DFT results

pristine Ru(0001), tricarbonyl(2,3-dimethylbutadiene)ruthenium adsorbed on a full inhibitor layer of butanethiol (bound by BuSH → C4H9S* + ½ H2; 5.7 per nm²), less one molecule per cell,, 1.57 nm² supercell by r2SCAN+rVV10 → net Bader charge of the adsorbed molecule -0.01 e
h-BN-like AlN with 16.7% La substitution on the cation sublattice, layers constrained to be planar, on a wurtzite-phase (0001) template at -2% epitaxial strain, single quasirandom Al40La8N48 supercell by DFT-r2SCAN (remark: the same calculation in HSE06 missed its lab check) → calculated band gap (counting any defect levels) 2.00 eV
Hf2Cd (space group I4/mmm), DFT-r2SCAN optimised crystal structure by DFT-PBEsol → product ρλ of resistivity and mean free path (constant mean free path, along a) 14.0 ×10⁻¹⁶ Ω m², product ρλ of resistivity and mean free path (constant mean free path, along c) 21.9 ×10⁻¹⁶ Ω m², product ρλ of resistivity and mean free path (constant mean free path, from the conductivity's mean over directions) 16.0 ×10⁻¹⁶ Ω m²
pristine (110) surface of NiAl, reaction Hf(NMe2)4 → Hf(NMe2)3* + NMe2* (Hf(NMe2)4 = tetrakis(dimethylamido)hafnium), 0.92 nm² supercell by r2SCAN+rVV10 (remark: crowded by its periodic images; the saddle may be that of another motion) → Bader charge of the reacting Al atom at the transition state 1.94 e, Bader charge of the reacting Hf atom at the transition state 2.22 e, Bader charge of the reacting N atom at the transition state -1.40 e
Bi at the Σ17 (410) symmetric tilt grain boundary ([001] tilt axis) in fcc Cu, area per solute atom of 0.79 nm² by DFT-r2SCAN (remark: only its sign was checked against measurements) → Rice-Wang change in the work of separation per solute atom (negative if embrittling) (solute at its most stable site on either fracture surface) -1.56 eV, change in the work of separation per area (solute at its most stable site on either fracture surface) -0.32 J/m²
clean Si(001)-2×1, calculated in a cell of four dimers, reaction BH3(g) → BH2* + H* (dissociative adsorption) at the two atoms of one dimer (bare Si and bare Si), 1.18 nm² surface cell by RPBE//r2SCAN+rVV10 (remark: r2SCAN+rVV10 missed its lab check on barriers) → activation barrier (from the adsorbed state) 0.07 eV, transition-state energy (relative to the separated reactants) -1.57 eV, reverse barrier 0.04 eV
aqueous equilibrium [Al(H2O)6]³⁺ + C10H12N2O8⁴⁻ ⇌ [Al(C10H12N2O8)]⁻ + 6 H2O, ligand, in any protonation state: ethylenediaminetetraacetate by ωB97M-V/SMD//B3LYP-D4 with 12 explicit outer waters (remark: this method missed its lab check; the method's mean absolute error on like measurements is 1.8 log units) → log10 of the binding constant at 25 °C 32.7, standard Gibbs energy of reaction at 25 °C -186.9 kJ/mol
amorphous In-Ga-Zn oxide (In:Ga:Zn = 2:1:3), O atom (neighbours Ga at 1.83 Å (which has 3 O), Zn at 2.00 Å (5 O), Ga at 2.10 Å (5 O), Zn at 2.15 Å (5 O); 3.43 Å from the defect) at an O vacancy (charge +1; the missing O was bonded to 1 In, 1 Ga and 1 Zn; nearest metals Ga at 2.0 Å, Zn at 2.2 Å, In at 2.3 Å, In at 2.9 Å and Zn at 3.2 Å) by HSE06 on r2SCAN geometries (remark: a learned potential made the glass; this form is never the stable one in HSE06) → net s spin on the atom (in its PAW sphere) 0.002 electrons, net p spin on the atom (in its PAW sphere) 0.049 electrons